{"compound": "NbMoTe4", "space_group": "P-6m2", "method": "MACE-MPA-0 (machine-learned potential)", "remark": "doubtful: it includes the strain energy of another functional's geometry", "formation energy per atom [eV/atom]": -0.4}
{"compound": "AlLaK2Te4", "space_group": "C2/m", "method": "MACE-MPA-0+D3(BJ) (machine-learned potential)", "formation energy per atom [eV/atom]": -1.0}